PBEsol run on InPd5Sb [P4/mmm] finished: ρ(300 K) = 13.2 μΩ·cm
r2SCAN run on Y3N2 [P-3m1] finished: ρ(300 K) = 28.6 μΩ·cm
PBEsol run on Ru2La2GeSi [P4mm] finished: ρ(300 K) = 50.3 μΩ·cm
PBEsol run on Al2NiIr2Zr3Mg [Amm2] finished: ρ(300 K) = 55.6 μΩ·cm
PBEsol run on NiBa2Ge [R3m], on the lattice of Ba2PdGe (remark: doubtful) finished: ρ(300 K) = 86.6 μΩ·cm
PBEsol run on Al2NiAuTi2 [P-6m2] finished: ρ(300 K) = 48.1 μΩ·cm
PBEsol run on ZnRh4Ge2 [P4/mmm] finished: ρ(300 K) = 5.1 μΩ·cm
PBEsol run on V3ZrB8 [P6/mmm] finished: ρ(300 K) = 10.1 μΩ·cm
PBEsol run on Sr2Ir2GaSi [P4mm] finished: ρ(300 K) = 28.6 μΩ·cm
PBEsol run on AlB2-type scandium diboride [P6/mmm] finished: ρ(300 K) = 7.6 μΩ·cm [experiment: resistivity 55 μΩ cm]
r2SCAN run on Zr2S [P-3m1] finished: ρ(300 K) = 30.9 μΩ·cm
PBEsol run on Nb3V [Fm-3m], on the lattice of TiNb3 finished: ρ(300 K) = 28.2 μΩ·cm
PBEsol run on Rh3Ti [P63/mmc] finished: ρ(300 K) = 19.3 μΩ·cm
r2SCAN run on InAu2Ni [P4/mmm] finished: ρ(300 K) = 18.5 μΩ·cm
r2SCAN run on HfTa2C3 [Immm], on the lattice of Ta2TiC3 finished: ρ(300 K) = 13.3 μΩ·cm
PBEsol run on HfNbCSn [P63mc] finished: ρ(300 K) = 26.1 μΩ·cm